Simulation summary

At the CCSD(T)//PBE0-D3(BJ) level, the gas-phase reaction GeH3(iBu) → GeH4 + Me2C=CH2 (remark: not checked against measurements) shows a reaction enthalpy at 298 K of 90.4 kJ/mol.

According to rev-vdW-DF2, CO2 adsorbed on Ru/Si-terminated CsCl-type RuSi(110) (remark: this method missed its lab check on binding energies) has a harmonic free energy of adsorption at 10 Pa (200 °C) of 0.78 eV, a harmonic free energy of adsorption at 10 Pa (300 °C) of 0.97 eV and a harmonic free energy of adsorption at 10 Pa (400 °C) of 1.15 eV.

At the DFT (PBEsol) level, tetragonal (P42/nmc) ZrO2 doped with 37.5 at.% Sn (cation basis) (stress-free, one quasi-random Zr20Sn12O64 cell) (remark: the same calculation in r2SCAN+rVV10 missed its lab check; the monoclinic phase is strongly distorted) shows an energy relative to the monoclinic phase of 45.6 meV per formula unit.

According to rev-vdW-DF2, atomic C surface species on the Si-terminated (110) face of Mo5Si3 (remark: this method missed its lab check) has a formation energy (against CH4(g) and H2(g)) of 2.12 eV.

According to HSE06 on r2SCAN+rVV10 geometries, a free-standing (112) slab of tetragonal (P42/nmc) Hf0.5Zr0.5O2 with 8 cation layers (indexed on a 3.6 × 3.6 × 5.2 Å cell, Hf and Zr in alternate planes, with 1 × (3 O replaced by 2 N) on each face per 37 Å² cell) (remark: not checked against measurements) has an energy of the crystal that it was cut from relative to the bulk monoclinic (P21/c) phase of 124.8 meV per cation.

According to r2SCAN+rVV10 with PBEsol's Born charges and ε∞, perovskite-phase SrTiO3 with Ga occupying 1 of the Ti sites and F occupying 1 of the O sites in 8 formula units (lowest arrangement found, stress-free, space group Pm, pseudocubic axes a ≤ b ≤ c, single domain at 0 K and fixed strain) (remark: this method missed its lab check; the cell is polar, so this may be a frozen ferroelectric's response; its symmetry isn't settled; omits the quantum motion that keeps real SrTiO3 non-polar) has a permittivity between fields of ±1 MV/cm (along b) of 143, a polarization induced by 1 MV/cm (along b) of 12.61 μC/cm² and an energy density stored at 1 MV/cm (along b) of 5.02 J/cm³.

At the HSE06 on r2SCAN geometries level, an O atom (bonded to 2 In and 1 Ga; 2.87 Å from the defect) at an O vacancy holding two H (charge 0; as two H on metals; the missing O was bonded to 2 In, 1 Ga and 1 Zn; nearest metals Zn at 1.9 Å, Ga at 2.1 Å, In at 2.5 Å, In at 3.1 Å and In at 3.6 Å) in amorphous InGaZnO_x (In/Ga/Zn molar ratio 3/2/1) (remark: such values missed their lab check; a learned potential made the glass) shows a quadrupole coupling C_Q of ¹⁷O of 5.36 MHz.

According to optB88-vdW//rev-vdW-DF2, Ru(0001) with adsorbed Ru(PF2)(PF3) (remark: the same calculation in rev-vdW-DF2 missed its lab check) has a formation energy (against Ru(s), HF(g), PH3(g) and H2(g)) of -4.87 eV.

According to r2SCAN+rVV10, polar orthorhombic (Pca21) Hf0.5Zr0.5O2 with Lu on 12.5% of the cation sites and compensating vacancies on 3.12% of the O sites (stress-free, one quasi-random Hf14Zr14Lu4O62 cell, lowest unconstrained path found for polarization reversal in 32 formula units) (remark: not checked against measurements) has a switching barrier of 26.0 meV per formula unit.

At the r2SCAN+rVV10 level, the previously bare (111) facet of bixbyite-phase In2O3 on which O atoms at an areal density of 6.8 nm⁻² have each been replaced with 2 Cl (1.78 nm² cell) (remark: a rebuilt layer, which a real surface needn't reach) shows a mean Bader charge before the modification (lifted surface In bonded to 5 Cl of the added atoms) of 1.91 e and a mean Bader charge after the modification (lifted surface In bonded to 5 Cl of the added atoms) of 1.70 e.

According to r2SCAN meta-GGA, interstitial H in rutile SnO2 (space group P42/mnm) (charge +1, Cs symmetry, local vibrational mode: the 3rd highest of 3, a bend or wag of H across its bond to O) has a share of the mode's kinetic energy (on the defect's H) of 0.87, a share of the mode's kinetic energy (on an O 0.99 Å from the defect's H) of 0.09 and an angle of the motion from the c axis (for the defect's H) of 0 degrees.

At the PBE0-D3(BJ)//ωB97X-D3(BJ) level, the gas-phase dissociative ionization e⁻ + NbCl4(NHMe) → NbCl3(NHMe) + Cl⁺ + 2 e⁻ (remark: not checked against measurements) shows a thermochemical threshold energy at 0 K of 15.98 eV.

According to r2SCAN-D4//ωB97X-D3(BJ), the NiBr⁻ + H dissociation channel of electron attachment to an isolated NiHBr molecule (remark: not checked against measurements; a ground state's spin is unsure) has a thermochemical threshold energy at 0 K of 0.99 eV.

At the r2SCAN+rVV10 with HSE06 band edges level, Mo on Sb's site in rhombohedral Sb2Te3 (space group R-3m) (in the growth that favours it most, with chemical potentials relative to the elements of -0.48 eV for Mo and 0 eV for Sb) (remark: an unsure finite-size correction; a lower state may be missing; the defect may not keep this charge in a larger cell; not checked against measurements) shows a formation energy with Fermi level at valence band top (charge -3) of 3.06 eV.

According to LC-ωPBE-D3(BJ)/SMD//B3LYP-D4, the aqueous reaction of water with Si(NH2)3-NH2 (a model cluster for silicon nitride) that breaks the Si–N bond with the help of H2PO4⁻ (3 further explicit waters, etchant at 1 mol/L, associative path) (remark: this method missed its lab check; in ωB97M-V/SMD it lies below a neighboring minimum, so is no barrier from that side) has a Gibbs energy of the fourth transition state relative to the separated reactants (H transfer, 25 °C) of -5.3 kJ/mol and a Gibbs energy of the fifth transition state relative to the separated reactants (2 H transfers, 25 °C) of -19.5 kJ/mol.

According to rev-vdW-DF2, CH3C(O)NC(ads) → CH3(ads) + CNCO(ads) on Co(0001) (remark: this method missed its lab check) has an activation barrier from the adsorbed reactant of 1.84 eV.

According to HSE06-D3(BJ)//r2SCAN+rVV10, the reaction N-H* + N-AlMe(OiPr)* → (N)2Al(OiPr)* + CH4 (later ligand exchange; following N-H* + AlMe2(OiPr) → N-AlMe(OiPr)* + CH4; the grafted Al is bonded to one N and one NH2 of the surface) on AlN(10-10) surface terminated by one NH2 per top-layer Al and one H per top-layer N (0.93 nm² cell) (remark: not checked against measurements; may be largely strain) has a reaction energy (to the separated products) of 0.60 eV, a reaction energy (to the adsorbed products, before desorption) of 0.39 eV and a desorption energy of the gaseous product of 0.21 eV.

At the optB88-vdW//r2SCAN+rVV10 level, tris(acetylacetonato)ruthenium adsorbed on a full inhibitor layer of acetic acid (bound by AcOH + OH* → C2H3O2* + H2O; 0.7 per nm²) on methylated amorphous SiO2 with 2.8 Si-CH3/nm² and 1.4 OH/nm² (model of SiOCH) (1.45 nm² cell) (remark: not checked against measurements; crowded by its periodic images; one patch of a glass that a learned potential made; the slab may have a lower form) shows a molecular adsorption energy (negative if bound) of -1.43 eV.

At the r2SCAN+rVV10 level, HfCl4/r-TiO2(110) (clean) (coverage 0.87 per nm², intact) (remark: not checked against measurements; depends on the slab's thickness; at best metastable, as a reacted form is lower in r2SCAN+rVV10) shows an adsorption energy (negative if bound) of -2.22 eV.

According to rev-vdW-DF2, Mo_6 on clean MgO(100) (lowest form found, unreacted with the surface) (remark: the same calculation in r2SCAN+rVV10 missed its lab check) has a binding energy per atom against isolated adatoms (positive if bound) of 3.52 eV, an energy per atom relative to the bulk metal of 2.64 eV, a binding energy per atom against free atoms (positive if bound) of 4.12 eV, an energy to split into adsorbed clusters of 4 and 2 atoms of 4.31 eV and an energy to split into adsorbed clusters of 3 and 3 atoms of 5.61 eV.

According to r2SCAN molecular dynamics, the recoil ejection of O from the surface of W(110), with half a layer of O in threefold hollows (2×1) (kick along the outward normal to the O atom, which has 3 O-W bonds to the surface and is outermost, 1.13 nm² cell at 0 K) (remark: this method missed its lab check on differences between elements' cohesive energies; from the kinematics of one elastic head-on hit from behind, so not a sputtering threshold) has a minimum He ion energy to give the threshold recoil of 11.8 eV, a minimum Ne ion energy to give the threshold recoil of 7.67 eV, a minimum Ar ion energy to give the threshold recoil of 9.26 eV, a minimum Kr ion energy to give the threshold recoil of 14.0 eV, a minimum Xe ion energy to give the threshold recoil of 19.5 eV and a minimum electron energy to give the threshold recoil of 52.5 keV.

According to HSE06 hybrid DFT, nitrogen substituting for oxygen in amorphous indium gallium zinc oxide (In:Ga:Zn = 4:1:1) (at an O site originally bonded to Ga at 2.00 Å, Zn at 2.07 Å, In at 2.27 Å, In at 2.30 Å) (remark: a learned potential made the glass; not checked against measurements, and a related check on crystals missed; a single hole may be bound too weakly; one site in one model; includes a lasting rearrangement of the glass) has an effective correlation energy U of -0.64 eV.

At the RPBE on r2SCAN geometries level, Ir substituted at the Zr position in non-crystalline Ni50Zr50 (mean over sites) (remark: not checked against measurements; a learned potential made the glass; only 1 site gave a value; sites were chosen for an easy hop of the host's atom) shows a barrier to hop into a neighbouring Zr vacancy of 0.82 eV.

According to CCSD(T)//ωB97X-D3(BJ), the gas-phase dissociative ionization e⁻ + InEt2Cl → InEt2 + Cl⁺ + 2 e⁻ (remark: not checked against measurements) has a thermochemical threshold energy at 0 K of 17.25 eV.

At the HSE06 hybrid DFT level, substitutional O on the N site in c-BN (net spin 0 μB at charge +1 and 1 μB at charge 0) (remark: one charge is never the lowest (negative U)) shows a transition level above valence band (+1/0) of 5.42 eV and a transition level below conduction band (+1/0) of 0.36 eV. Experiment gives BN (h-BN, P63/mmc) a defect level below the conduction band of 0.6 eV (for O, donor, O on N site). Experiment gives BN (hexagonal, P63/mmc) a defect level below the conduction band of 0.56 eV (for O, donor, O on N site, temperature-dependent resistivity).

At the transition-state theory on r2SCAN+rVV10 level, the reaction O-H* + MoCl5 → O-MoCl4* + HCl at a full inhibitor layer of butylphosphonic acid (bound by BuPO3H2 + OH* → PC4H10O3* + H2O; 3.3 per nm²), less one molecule per cell, on amorphous HfO2 with 6.7×10¹⁴ OH/cm² (1.19 nm² cell, gas at 10 Pa) (remark: not checked against measurements; a product has no bond to the surface, and might desorb; one patch of a glass that a learned potential made; the separated products may be too high; with estimated vibrations) shows a Arrhenius activation energy of desorption of the gaseous product (400 °C) of 0.63 eV, a log10 of the prefactor of desorption of the gaseous product in s⁻¹ (400 °C) of 16.7 and a log10 of the rate constant of desorption of the gaseous product in s⁻¹ (400 °C) of 12.0.

According to ωB97M-V/SMD//B3LYP-D4, the intermediate in the aqueous cleavage of the Si-O bond of Si(CH2Cl)(OH)2-OSiH3 (a cluster model of a low-k film or a silane's monolayer) by F⁻ (3 further explicit waters, etchant at 1 mol/L, associative path; at this point: adduct) has a Si-O Wiberg bond order (bond to the leaving group) of 0.54, an intrinsic atomic orbital charge on the central Si of 1.82 e, an intrinsic atomic orbital charge on the leaving O of -1.02 e and a Si-F Wiberg bond order (new bond) of 0.44.

At the HSE06+D3(BJ)//r2SCAN+rVV10 level, a 4-atom W cluster on monolayer MoTe2 (unreacted with the surface) (remark: the same calculation in r2SCAN+rVV10 missed its lab check; rests on an intact structure that is metastable against reacting with the surface) shows an energy of the heaped or upright form less the flat-lying form of -0.82 eV.

According to r2SCAN meta-GGA, indium-doped 4H-SiC (P6_3mc) containing 1.3×10²¹ cm⁻³ of substitutional In_C (2.78% of that sublattice) (periodic array of neutral dopants, site beside 4 Si (hexagonal), at the undoped r2SCAN lattice, site symmetry 3m, no spin-orbit coupling) (remark: not checked against measurements; another form is close in energy, and other methods may prefer it) has a computed mean energy of the lowest minority-spin impurity band in the gap (above the valence band edge) of 1.23 eV, a computed bottom of the lowest minority-spin impurity band in the gap (above the valence band edge) of 1.12 eV, a computed top of the lowest minority-spin impurity band in the gap (above the valence band edge) of 1.31 eV, a filling of the lowest minority-spin impurity band in the gap of 100 %, a share on In of the lowest minority-spin impurity band in the gap of 32 % and a share on In's neighbors of the lowest minority-spin impurity band in the gap of 27 %.

According to RPBE, the fcc Rh(111) / 1 atomic plane of hcp Ti(0001) / fcc Rh(111) junction (listed from the bottom up, matched at 16:13:16 surface cells, strained by up to 1%, each crystal's close-packed rows turned from the last one's by 14° then 14°, the two leads twinned) (remark: the same calculation in r2SCAN missed its lab check; an idealized interface) has a work of adhesion (between the Ti and the upper Rh) of 4.88 J/m².

At the PBEsol on r2SCAN geometries level, Al substituted at the Nb position in non-crystalline Ni60Nb40 (mean over sites) (remark: not checked against measurements; a learned potential made the glass; only 2 sites gave a value) shows a substitution energy (against bulk Al and bulk Nb) of -0.52 eV.

According to r2SCAN-D4//ωB97X-D3(BJ), the gas-phase silylation Ga(C2H5)3 + Si2H6 → Ga(C2H5)2(SiH3) + SiH3CH2CH3 (remark: not checked against measurements) has a reaction enthalpy at 298 K of -27.3 kJ/mol.